First-principles data

We ran r2SCAN on SnSi3O8 (Immm) (-1.5% uniaxial strain along [100]) and found that its mean electron effective mass is 0.37 m_e.
When C$_2$H$_4$N$_2$Se$_2$ (P2$_1$/c, no. 14) is calculated with HSE06+D3, the mean electron effective mass is 1.06 m_e.
We ran r2SCAN on YAuOS (Cmme, no. 67) and found that its mean electron effective mass is 1.49 m_e.
When In$_2$Ga$_3$Al$_2$P$_7$ (R3m, no. 160) (+1.5% uniaxial strain along [1-100], other dimensions held) is calculated with r2SCAN, the mean electron effective mass is 0.16 m_e.
When LaInHgS₃ (Cmcm, #63) (under uniaxial strain of +1% in the [100] direction) is calculated with PBEsol, the mean electron effective mass is 0.51 m_e.
When GaAlO3 (P2/m) is calculated with PBEsol, the mean electron effective mass is 0.40 m_e.
When Mg$_2$AgBr$_5$ (Cmcm, no. 63) is calculated with r²SCAN+D3(BJ), the mean electron effective mass is 0.36 m_e.
When LiLuTe$_2$ (R-3m, no. 166) is calculated with r2SCAN, the mean electron effective mass is 0.39 m_e.
We ran PBEsol on Sr$_2$CaSe$_3$ (Cmcm, no. 63) (+2.25% shear strain between [001] and [010]) (remark: doubtful) and found that its mean electron effective mass is 0.50 m_e.
We ran r2SCAN on RhPS (Pmn2$_1$, no. 31) and found that its mean electron effective mass is 0.47 m_e.
When carbon disulfide (CS$_2$) (P4$_2$/mnm, no. 136) is calculated with LDA (remark: doubtful), the mean electron effective mass is 0.97 m_e.
When Al$_5$P$_2$AsSb$_2$ (Imm2, no. 44) (at 6 GPa) is calculated with r2SCAN (remark: doubtful), the mean electron effective mass is 0.46 m_e.
We ran PBEsol+U on CdCr$_2$GeO$_6$ (R3, no. 146) and found that its mean electron effective mass is 1.42 m_e.
We ran r²SCAN+D3(BJ) on C6H2B2Cl2O4 (P-1) (remark: doubtful) and found that its mean electron effective mass is 2.50 m_e.
When C16H11IO (P1) (at 2 GPa) is calculated with r²SCAN+D3(BJ), the mean electron effective mass is 2.29 m_e.
We ran PBEsol on HfSn3S7Se (R3m) (-0.8% biaxial strain in the (0001) plane) and found that its mean electron effective mass is 0.40 m_e.
When Al$_4$B$_3$As$_7$ (R3m, no. 160) (on the lattice of Ga4B3As7) is calculated with PBEsol, the mean electron effective mass is 0.13 m_e.
When ordered Cs$_{0.5}$Na$_{0.5}$O (C2/c, no. 15) is calculated with PBEsol, the mean electron effective mass is 0.78 m_e.
We ran WC on rhombohedral potassium niobate and found that its mean electron effective mass is 0.55 m_e.
We ran optB88-vdW on K$_3$NbSe$_2$Te$_2$ (Fmm2, no. 42) and found that its mean electron effective mass is 0.88 m_e.
We ran r2SCAN on ordered Cd$_{0.5}$Mg$_{0.5}$S (I-42d, no. 122) and found that its mean electron effective mass is 0.24 m_e.
When ullmannite-type IrBiS (-2.4% uniaxial strain along [001]) is calculated with r²SCAN+D3(BJ)+SOC, the mean electron effective mass is 0.38 m_e.
When gamma-Si3N4 (Fd-3m) (-0.8% uniaxial strain along [110]) is calculated with PBEsol (remark: doubtful: the differences between the cells may be largely numerical noise or rounding), the mean electron effective mass is 0.38 m_e. In the lab, Si3N4 (amorphous) shows an electron mass of 0.5 m_e (film, approximate value).
We ran TASK on ordered In$_{0.5}$Al$_{0.5}$Se (I-42d, no. 122) and found that its mean electron effective mass is 0.39 m_e.
When ordered Hf$_{0.75}$Zr$_{0.25}$O$_2$ (I-42m, no. 121) (+2% biaxial strain in the (001) plane) is calculated with LAK, the mean electron effective mass is 0.89 m_e.
We ran rev-vdW-DF2 on SrIn2O4 (I4/mmm) and found that its mean electron effective mass is 0.22 m_e.
When C$_{38}$H$_{52}$N$_2$O$_2$ (P-1, no. 2) is calculated with r²SCAN+D3(BJ), the mean electron effective mass is 1.88 m_e.
We ran PBEsol on BaSrZr2As4O16 (C2/m) (+1.2% shear strain between [010] and [001]) (remark: doubtful: the differences between the cells may be largely numerical noise or rounding) and found that its mean electron effective mass is 0.89 m_e.
We ran r2SCAN on gallium niobate (GaNbO$_4$) (C2/m, no. 12) and found that its mean electron effective mass is 1.77 m_e.
We ran HSE06 on AgPbSeF (P4/nmm, no. 129) (remark: doubtful) and found that its mean electron effective mass is 0.30 m_e.
We ran PBEsol on rhombohedral BiAlO3 (R3c) (-1% biaxial strain in the (10-10) plane) and found that its mean electron effective mass is 0.39 m_e.
We ran rev-vdW-DF2 on Sb8Se5STe6 (Cm) (+1.5% uniaxial strain along [100]) (remark: doubtful: the gap is so narrow that the bands may be inverted) and found that its mean electron effective mass is 0.14 m_e.